Calculated properties

Mn segregant at the O-terminated Ir(111)/SiO2(0001) coincidence interface (SiO2 as α-quartz) (minimum-energy site, areal solute density 1/0.83 nm⁻², commensurate 13:4 surface cells, θ = 13.9°, ε(SiO2) = -0.4%, -0.4%) was studied in r²SCAN (remark: an idealized interface, with no sites tried inside the SiO2; the partner has distorted; a lower, rearranged form isn't counted), where its minimum Mn-O distance from the solute equals 1.88 Å, its minimum Mn-Ir distance from the solute equals 2.46 Å, its Bader charge on the Mn solute atom equals 1.45 e, its μ_Hirshfeld(Mn solute) equals 3.59 μ_B and its volume of the Voronoi polyhedron around the Mn solute equals 11.7 Å³.